AgMoO2(AsO4) (Pna21) | r2SCAN+rVV10 | atomic volume 13.0 Å³ per atom
RbReF6 (R-3, #148) | hybrid DFT (HSE06) | theoretical E_gap 1.97 eV
(010)-oriented InIr2O6 surface (Cmmm, #65) | DFT (r2SCAN) | γ_surf 0.79 J/m²
V4Os (I4/m) | DFT (r2SCAN) | magnetization M 0.00 Bohr magnetons per atom